Simulation summary

compound & space group & method & result \\
\hline
magnesium silver germanide (Mg$_5$Ag$_4$Ge) & P4/mmm & r2SCAN meta-GGA & interband ε2 (3 eV) 4.6; interband ε2 (5 eV) 2.9 \\
barium aluminum silicide (Ba$_2$Al$_3$Si$_2$) & C2/m & r2SCAN meta-GGA & mean Bader charge (Ba) 1.18 e; mean Bader charge (Al) 0.50 e; mean Bader charge (Si) -1.94 e \\
La$_{15}$Mg$_4$Al intermetallic & P4/mmm & r2SCAN meta-GGA & reflectance (450 nm) 69 %; reflectance (550 nm) 72 %; reflectance (633 nm) 69 %; reflectance (650 nm) 69 % \\
LaAgOSe & P4/nmm & r2SCAN meta-GGA & shear modulus 36.2 GPa; Young's modulus 93.4 GPa; Poisson ratio 0.29; density 7.07 g/cm³; hydrostatic bulk modulus 71.6 GPa; universal anisotropy index 0.37 \\
Eu$_2$(CN$_2$)Br$_2$ & C2/m & HSE06 hybrid DFT & calculated least direct gap 3.17 eV \\
PdRhTe & P21/m & r2SCAN meta-GGA & states at the Fermi level per eV per atom of its element (Pd 4d) 0.26; states at the Fermi level per eV per atom of its element (Rh 4d) 0.94; states at the Fermi level per eV per atom of its element (Te 5s) 0.050; states at the Fermi level per eV per atom of its element (Te 5p) 0.44 \\
calcium silver zinc fluoride (CaAg$_2$ZnF$_8$) & P$\bar{1}$ & r2SCAN meta-GGA & volume 14.3 Å³ per atom \\
RhAuBi4 & P4/mmm & r²SCAN+rVV10 & unscreened plasma energy of free electrons 5.31 eV; least unscreened plasma energy over polarisations 5.25 eV; lowest plasmon 13.87 eV; plasmonic quality −ε1/ε2 at 633 nm 0.19; sunlight absorbed by an opaque piece 35 %; daylight through a 10 nm film 20 % \\
AgGeTe2 & Pmn21 & r²SCAN+rVV10 & states at the Fermi level 0.47 per eV per atom \\
calcium gallium nitride (Ca$_3$Ga$_3$N$_5$) & P$\bar{1}$ & r2SCAN meta-GGA & mean Bader charge (Ca) 1.49 e; mean Bader charge (Ga) 1.51 e; mean Bader charge (N) -1.80 e \\
TaV$_4$Fe$_5$ intermetallic & P4/mmm & r2SCAN meta-GGA & volume 13.0 Å³ per atom \\
MnTi2S6 & P-3m1 & r²SCAN+rVV10 & mean Bader basin volume (Mn) 9.0 Å³; mean Bader basin volume (Ti) 8.6 Å³; mean Bader basin volume (S) 24.0 Å³ \\